Simulation summary

We ran SCAN on ordered Si₀.₅Ge₀.₅C (space group #8) (remark: doubtful: it includes the strain energy of another functional's geometry) and found that its excess enthalpy over a mechanical mixture of P63mc SiC and P63mc GeC is 8.070 meV/atom.
When ordered Si₀.₇₅Ge₀.₂₅C (space group #8) is calculated with BEEF-vdW (remark: doubtful: it includes the strain energy of another functional's geometry), the excess enthalpy over a mechanical mixture of P63mc SiC and P63mc GeC is 13.02 meV/atom.